crystal	space group	system	method	remark	result
Y3Sc2Al2N7	R3m	S_{N} defect (site 2 of 7), 1 in 21	GGA-PBEsol	doubtful	cell spin magnetic moment 0.001 μ_B; maximum spin magnetic moment on a single atom 0.000 μ_B
Ag4WO4	I4/mmm	-	LDA	-	enthalpy of formation -0.82 eV per atom